Computed values

| Crystal | Case | Theory | Remark | Zinc-67 quadrupolar coupling C_Q [MHz] |
|---|---|---|---|---|
| low-density amorphous InGaZnO₄ (5.53 g/cm³) | Zn atom (bonded to 4 O; 2.50 Å from the defect) at interstitial H (charge +1; as a hydroxyl; nearest metals Zn at 2.5 Å, Ga at 2.5 Å, Zn at 2.5 Å, Ga at 2.7 Å and Zn at 3.0 Å) | HSE06 on r2SCAN geometries | such values missed their lab check; a learned potential made the glass; the sign means little, as η is near 1 | 26.8 |